Computed values

ScGe2GaTe5 (space group No. 156), on the lattice of ScGe2SbTe5 by LDA => density of electronic states g(E) within roughly 0.2 eV on either side of the Fermi level 0.315 states/eV per atom
PbHg2ZnTe4 (space group No. 25), -0.5% biaxial strain in the (001) plane by PBEsol => lattice parameter along the a axis 4.504 Å, b lattice parameter 9.675 Å, c-axis lattice parameter 6.433 Å, density 7.015 g/cc, average nearest-neighbor distance 2.754 Å, minimum distance from Hg to its nearest neighbors 2.804 Å
MgZn5O6 (space group No. 164), -3% uniaxial strain along [11-20], other dimensions held by PBEsol0 => calculated direct band gap 3.576 eV
RbMgNiF6 (space group Imma) by PBE+U => enthalpy of formation -2.87 eV atom⁻¹